Calculated properties

Q: What does r2SCAN+rVV10 give for Fr$_5$PdO$_2$Se (P4/mmm, No. 123)?
A: The transport spin polarization is -100 %.

Task: estimate the r2SCAN+U+rVV10 result for Au2VBr6 (C2/c).
Answer: transport spin polarization 44 %